DFT results

Task: estimate the HSE06 on r²SCAN+rVV10 geometries result for wurtzite ZnO with La on 12.5% of the cation sites and compensating vacancies on 6.25% of the cation sites (stress-free, one quasi-random Zn39La6O48 cell, lowest unconstrained path found for polarization reversal in 48 formula units).
Answer: theoretical band gap (at the transition state) 2.70 eV

Task: estimate the HSE06 on r²SCAN+rVV10 geometries result for polar orthorhombic (Pca21) ZrO2 with Ga on 6.25% of the cation sites and compensating vacancies on 1.56% of the O sites (clamped to the polar phase's (001) plane at -1% biaxial strain, in its own lowest orientation, one quasi-random Zr30Ga2O63 cell) (remark: not checked against measurements).
Answer: theoretical band gap (counting any defect levels) 5.20 eV

Task: estimate the LDA result for layered hexagonal Al0.67Sc0.33N co-doped with 4.17 cat% Mg and 4.17 cat% Hf, held flat (σ = 0, single SQS configuration, Al28Sc16Hf2Mg2N48) (remark: the same calculation in HSE06 missed its lab check).
Answer: theoretical band gap (counting any defect levels) 1.30 eV

Task: estimate the r²SCAN+rVV10 result for vacancy-compensated Sc-doped Pca2₁ HfO2, Sc on 6.25% of cation sites and vacancies on 1.56% of O sites (lattice-matched to the polar phase's (111) plane under -1% biaxial strain, own minimum-energy orientation, cation disorder from a single Hf30Sc2O63 SQS) (remark: not checked against measurements).
Answer: theoretical band gap (counting any defect levels) 3.88 eV

Task: estimate the HSE06 on r²SCAN+rVV10 geometries result for Cd-doped wurtzite ZnS with Cd on 4.17% of cation sites (σ = 0, single SQS configuration, Zn46Cd2S48) (remark: this method missed its lab check).
Answer: theoretical band gap (counting any defect levels) 3.41 eV

Task: estimate the HSE06 on r²SCAN+rVV10 geometries result for ZnS:Mg (8.33 cat%), layered hexagonal structure with the layers fixed flat (σ = 0, single SQS configuration, Zn44Mg4S48) (remark: this method missed its lab check).
Answer: theoretical band gap (counting any defect levels) 2.69 eV

Task: estimate the DD-PBE0 on r²SCAN+rVV10 geometries result for a (110) superlattice of perovskite BaTiO3 and BaSnO3 (2 and 2 cation planes in turn, stress-free, space group Pma2) (remark: not checked against measurements).
Answer: theoretical band gap 4.08 eV

Task: estimate the HSE06 on r²SCAN+rVV10 geometries result for vacancy-compensated Gd-doped Pca2₁ HfO2, Gd on 6.25% of cation sites and vacancies on 1.56% of O sites (lattice-matched to the polar phase's (111) plane under +3% biaxial strain, own minimum-energy orientation, cation disorder from a single Hf30Gd2O63 SQS) (remark: not checked against measurements; 4f levels left out).
Answer: theoretical band gap (counting any defect levels) 5.06 eV

Q: What does DD-PBE0 on r²SCAN+rVV10 geometries give for the 8-formula-unit perovskite BaZrO3 cell containing 1 Zn and 2 Ta in place of Zr atoms (lowest-energy configuration found, relaxed to zero stress, space group P4/mmm) (remark: not checked against measurements; its symmetry isn't settled)?
A: The theoretical band gap is 4.27 eV.

Q: What does HSE06 give for orthorhombic Pca2_1 HfO2:Ca (3.12% of cation sites) with compensating vacancies on 1.56% and additional uncompensated vacancies on 3.12% of the O sites (σ = 0, single SQS configuration, Hf31CaO61) (remark: not checked against measurements)?
A: The theoretical band gap (counting any defect levels) is 2.39 eV.

Q: What does HSE06 on r²SCAN+rVV10 geometries give for wz-AlN:Mg,Si with 16.7% Mg and 16.7% Si as percentages of all cation sites (biaxially strained (-1%) (0001) film, single Al32Mg8Si8N48 SQS, coherent polarization reversal through the layered hexagonal phase)?
A: The theoretical band gap (at the transition state) is 4.35 eV.

Task: estimate the HSE06 on r²SCAN+rVV10 geometries result for polar orthorhombic (Pca21) HfO2 with Ba on 3.12% of the cation sites and Mo on 3.12% of the cation sites (stress-free, one quasi-random Hf30BaMoO64 cell, uniform polarization reversal with oxygen crossing the cation planes, through Pbcm).
Answer: theoretical band gap (at the transition state) 2.80 eV

Task: estimate the HSE06 on r²SCAN+rVV10 geometries result for a coherent, periodic (111) multilayer of perovskite-phase CaTiO3 and CaZrO3 ((m, n) = (1, 1) cation layers, stress σ = 0, space group P21/c) (remark: not checked against measurements).
Answer: theoretical band gap 4.62 eV

Q: What does HSE06 on r²SCAN+rVV10 geometries give for vacancy-compensated Nd-doped Pca2₁ ZrO2, Nd on 6.25% of cation sites and vacancies on 1.56% of O sites (lattice-matched to the polar phase's (001) plane under -2% biaxial strain, own minimum-energy orientation, cation disorder from a single Zr30Nd2O63 SQS) (remark: not checked against measurements; 4f levels left out)?
A: The theoretical band gap (counting any defect levels) is 4.89 eV.

Task: estimate the HSE06 on r²SCAN+rVV10 geometries result for wz-GaN:Mg,Ti with 16.7% Mg and 16.7% Ti as percentages of all cation sites ((0001) film, ε_xx = ε_yy = 0%, single SQS cell (Ga32Mg8Ti8N48), lowest unconstrained switching pathway found, 48 f.u. switched).
Answer: theoretical band gap (at the transition state) 2.63 eV

Q: What does HSE06 on r²SCAN+rVV10 geometries give for titanium-doped wurtzite ZnO (4.17% of the cation sites) with 4.17% compensating cation vacancies (fully relaxed, one Zn44Ti2O48 SQS, lowest unconstrained polarization switching pathway found for 48 f.u.)?
A: The theoretical band gap (at the transition state) is 2.63 eV.

Q: What does LDA give for a bilayer of GaSe-type GaInS2 (S-In-Ga-S from the bottom) on HfSe2 in AbC BaaB stacking (sites lettered from the bottom, anions in capitals, strained to a common lattice) (remark: not checked against measurements)?
A: The theoretical band gap is 0.24 eV.

Task: estimate the DD-PBE0 on r²SCAN+rVV10 geometries result for anatase TiO2 co-doped with 1 Lu on Ti and 1 F on O sites per 16 formula units (most stable configuration found, stress-free, Pm symmetry) (remark: not checked against measurements; 4f levels left out).
Answer: theoretical band gap 3.62 eV

Q: What does r²SCAN+rVV10 give for Sc-doped antipolar orthorhombic Pbca ZrO2 with 12.5% Sc on the cation sites and 3.12% charge-compensating O vacancies on the O sites (lattice-matched to the polar phase's (001) plane under +2% biaxial strain, own minimum-energy orientation, cation disorder from a single Zr28Sc4O62 SQS) (remark: not checked against measurements)?
A: The theoretical band gap (counting any defect levels) is 4.06 eV.

Task: estimate the rev-vdW-DF2 with spin-orbit coupling result for SnSSe/SnSe2 heterobilayer (top/bottom) in AbC/BaC stacking, upper layer S-Sn-Se bottom to top (stacking written from the bottom layer up, anion sites capitalized, lattice mismatch fully accommodated by strain) (remark: not checked against measurements).
Answer: theoretical band gap 0.42 eV

Task: estimate the HSE06 result for Si-doped polar orthorhombic Hf0.25Zr0.75O2 (Pca2₁) with Si on 3.12% of cation sites (σ = 0, single SQS configuration, Zr24Hf7SiO64) (remark: not checked against measurements).
Answer: theoretical band gap (counting any defect levels) 5.62 eV

Task: estimate the HSE06 on r²SCAN+rVV10 geometries result for S-substituted anatase TiO2 (1 S on O sites per 16 formula units) (zero-stress equilibrium geometry, P1 symmetry) (remark: not checked against measurements; functionals give different space groups).
Answer: theoretical band gap 2.86 eV

Q: What does PBEsol give for Nd-doped antipolar orthorhombic Pbca HfO2 with 6.25% Nd on the cation sites and 1.56% charge-compensating O vacancies on the O sites (lattice-matched to the polar phase's (111) plane under -2% biaxial strain, own minimum-energy orientation, cation disorder from a single Hf30Nd2O63 SQS) (remark: not checked against measurements; 4f levels left out)?
A: The theoretical band gap (counting any defect levels) is 3.40 eV.

Task: estimate the r²SCAN+rVV10 result for monolayer HfSe2 on a polar monolayer of α-In2Se3-type In2Te3 (2×2 on √3×√3 cells, rotated by 30°, the polar layer strained to fit, the polar layer's dipole towards HfSe2, which lies on its fourfold side) (remark: not checked against measurements; rough, as the gap is nearly or fully closed).
Answer: theoretical band gap 0.02 eV